DFT results

Task: estimate the HSE06 on r2SCAN+rVV10 geometries result for Ti-doped tetragonal ZrO2 (P42/nmc) with 6.25% of the cation sites substituted (Zr30Ti2O64 SQS supercell, one configuration, matched to the polar phase's (001) plane at -1% biaxial strain, own lowest-energy orientation) (remark: not checked against measurements).
Answer: top of the occupied states relative to that of the polar orthorhombic Pca2_1 film, anion-aligned -0.15 eV and lowest unoccupied level relative to that of the polar Pca21 film, aligned at the anions 0.29 eV

Task: estimate the HSE06 on r2SCAN+rVV10 geometries result for Al-substituted m-phase HfO2 (P21/c) with an Al cation fraction of 6.25% and a compensating O-vacancy fraction of 1.56% (Hf30Al2O63 SQS supercell, one configuration, matched to the polar phase's (111) plane at -2% biaxial strain, own lowest-energy orientation) (remark: not checked against measurements; the polar phase is strongly distorted; the monoclinic phase is strongly distorted).
Answer: top of the occupied states relative to that of the polar orthorhombic Pca2_1 film, anion-aligned -0.08 eV and lowest unoccupied level relative to that of the polar Pca21 film, aligned at the anions -0.08 eV

Q: What does HSE06 on r2SCAN+rVV10 geometries give for Ce-doped tetragonal ZrO2 (P42/nmc) with 6.25% of the cation sites substituted (Zr30Ce2O64 SQS supercell, one configuration, matched to the polar phase's (111) plane at -3% biaxial strain, own lowest-energy orientation) (remark: not checked against measurements; the tetragonal cell is distorted, and is tetragonal only on average)?
A: The top of the occupied states relative to that of the polar orthorhombic Pca2_1 film, anion-aligned is -0.23 eV and the lowest unoccupied level relative to that of the polar Pca21 film, aligned at the anions is -0.18 eV.

Task: estimate the HSE06 on r2SCAN+rVV10 geometries result for Ti-doped m-Hf0.5Zr0.5O2 (P21/c), 6.25 cat% Ti (Hf15Zr15Ti2O64 SQS supercell, one configuration, matched to the polar phase's (001) plane at -1% biaxial strain, own lowest-energy orientation) (remark: not checked against measurements).
Answer: top of the occupied states relative to that of the polar orthorhombic Pca2_1 film, anion-aligned -0.08 eV and lowest unoccupied level relative to that of the polar Pca21 film, aligned at the anions 0.00 eV

Q: What does HSE06 on r2SCAN+rVV10 geometries give for tetragonal (P42/nmc) ZrO2 with Ba on 3.12% of the cation sites and compensating vacancies on 1.56% of the O sites (clamped to the polar phase's (111) plane at -3% biaxial strain, in its own lowest orientation, one quasi-random Zr31BaO63 cell) (remark: not checked against measurements; the tetragonal cell is distorted, and is tetragonal only on average)?
A: The top of the occupied states relative to that of the polar orthorhombic Pca2_1 film, anion-aligned is -0.17 eV and the lowest unoccupied level relative to that of the polar Pca21 film, aligned at the anions is 0.16 eV.

Q: What does HSE06 on r2SCAN+rVV10 geometries give for vacancy-compensated Mg-doped Pca2₁ Hf0.5Zr0.5O2, Mg on 3.12% of cation sites and vacancies on 1.56% of O sites (Zr16Hf15MgO63 SQS supercell, one configuration, matched to the polar phase's (111) plane at +1% biaxial strain, own lowest-energy orientation) (remark: not checked against measurements)?
A: The top of the occupied states relative to that of the polar orthorhombic Pca2_1 film, anion-aligned is 0.00 eV and the lowest unoccupied level relative to that of the polar Pca21 film, aligned at the anions is 0.00 eV.

Task: estimate the HSE06 on r2SCAN+rVV10 geometries result for Sr-substituted m-phase ZrO2 (P21/c) with a Sr cation fraction of 3.12% and a compensating O-vacancy fraction of 1.56% (Zr31SrO63 SQS supercell, one configuration, matched to the polar phase's (001) plane at -1% biaxial strain, own lowest-energy orientation) (remark: not checked against measurements).
Answer: top of the occupied states relative to that of the polar orthorhombic Pca2_1 film, anion-aligned -0.07 eV and lowest unoccupied level relative to that of the polar Pca21 film, aligned at the anions 0.07 eV

Q: What does HSE06 on r2SCAN+rVV10 geometries give for P42/nmc-phase ZrO2 whose cation sites are 6.25% Sc and whose O sites are 1.56% vacant, the vacancies compensating the dopant (Zr30Sc2O63 SQS supercell, one configuration, matched to the polar phase's (001) plane at -3% biaxial strain, own lowest-energy orientation) (remark: not checked against measurements)?
A: The top of the occupied states relative to that of the polar orthorhombic Pca2_1 film, anion-aligned is -0.11 eV and the lowest unoccupied level relative to that of the polar Pca21 film, aligned at the anions is 0.48 eV.